First-principles data

[rev-vdW-DF2] BiSn2Sb3Te8 [Cm], sheet, 2L: E_vac − E_CBM = 4.53 eV
[DFT-LDA] Ni3PdGe2Si2 [Pm], point defect Bi_{Ge} (next to 2 Ge, 4 Ni and 2 Pd), doped with 25% bismuth: density of states within about 0.4 eV of the Fermi energy = 0.372 states/eV per atom
[DFT (PBEsol)] NbTiTa2B4 [P2/m]: density of states within about 0.4 eV of the Fermi energy = 0.243 states/eV per atom
[DFT (PBEsol)] ZrO2 [P42/nmc], (100) surface, 9.0 Å film: IP = 5.16 eV
[DFT (PBEsol)] NiZr2 [I4/mcm], (101) facet, 4.0 Å thin film: average nearest-neighbor distance ⟨dNN⟩ = 2.489 Å, geometric slab thickness excluding atomic radii = 2.455 Å, smallest interatomic separation = 2.418 Å
[DFT-LDA] rocksalt magnesium selenide [Fm-3m]: theoretical VBM–CBM gap = 1.54 eV [experiment: MgSe (zinc blende, F-43m): band gap 4.05 eV (300 K)]
[DFT (PBE)] δ′-dititanium nitride, (001) facet, 11.0 Å thin film: workfunction = 3.44 eV
[DFT-LDA] tantalum diphosphide [C2/m] (remark: doubtful: it includes the strain energy of another functional's geometry): formation energy from the elements = -0.80 eV/atom
[DFT (PBEsol)] cesium tin(IV) iodide [Fm-3m], (111) facet, 20.0 Å thin film: average nearest-neighbor distance ⟨dNN⟩ = 3.122 Å, geometric slab thickness excluding atomic radii = 16.67 Å, smallest interatomic separation = 2.858 Å
[DFT (PBEsol)] HfFeSi [Pnma], (010) surface, 7.9 Å film (remark: doubtful): theoretical VBM–CBM gap = 0.00 eV
[DFT-LDA] Hg2K [Imma], (110) facet, 6.5 Å thin film (remark: doubtful: it includes the strain energy of another functional's geometry): surface energy γ = 0.43 J m⁻²
[DFT-LDA] In4AlSb5 [Cm], Si substituting for In (site 1 of 4), 1 in 12: theoretical E_LUMO − E_HOMO = 0.000 eV
[DFT (PBE)] fergusonite yttrium niobate, point defect N_{O} (3-fold site), doped with 6.25% nitrogen: total spin magnetic moment of the cell = 1 μ_B, largest local magnetic moment (spin contribution) = 0.249 μ_B
[DFT (PBEsol)] zincblende beryllium selenide: theoretical VBM–CBM gap = 2.46 eV [experiment: band gap 4.3 eV (adamantine, 300 K)]
[DFT (PBEsol)] silver, point defect Mn_{Ag}, 1-in-27 replacement: energy of substitution = 0.74 eV
[DFT (PBE)] TaTiCN [R3m], point defect V_{Ta}×, calculated in a cell of 28 atoms: mean outward relaxation of the nearest neighbours around the defect = 0.053 Å, maximum host-atom displacement Δr_max = 0.153 Å
[LAK] Si2CGe [I-42d], (110) facet, 7.0 Å thin film (remark: doubtful: it includes the strain energy of another functional's geometry): surface energy γ = 1.58 J m⁻²
[r2SCAN meta-GGA] Ni5Zr [F-43m], point defect Cu_{Ni} (16-fold site), 1-in-20 replacement (remark: doubtful): density of states within about 0.4 eV of the Fermi energy = 0.871 states/eV per atom
[DFT (PBEsol)] MgYGa [P-62m] (remark: doubtful): density of states within about 0.2 eV of the Fermi energy = 0.182 states/eV per atom
[DFT (PBE)] HfSe2, Pt substituting for Hf in a sheet, 1 in 12: E_vac − E_CBM = 4.90 eV
[DFT-LDA] Hf4C3N [Pm-3m]: formation energy from the elements = -1.38 eV/atom
[PET-OMat-S (machine-learned potential)] AlB3As4 [P-43m]: polycrystalline shear modulus in the Voigt-Reuss-Hill approximation = 74.88 GPa, Young's modulus (Voigt–Reuss–Hill average) = 181.2 GPa, mixing energy relative to BAs and AlAs in the F-43m structure = 203.1 meV atom⁻¹, isotropic Poisson ratio (VRH) = 0.210, calculated Vickers hardness (empirical relation) = 11.31 GPa, longitudinal sound velocity vl (polycrystalline) = 6.693 km s⁻¹
[PBE0] ordered Cd0.25Mg0.75Se0.25Te0.75 [Pmm2], point defect V_{Cd}×, calculated in a cell of 32 atoms: theoretical largest energy gap near the Fermi level = 2.595 eV, theoretical E_LUMO − E_HOMO = 2.595 eV
[DFT (PBEsol)] Ge2N2O [Cmc21], H substituting for O, 25% H: total spin magnetic moment of the cell = 0.938 μ_B, largest local magnetic moment (spin contribution) = 0.195 μ_B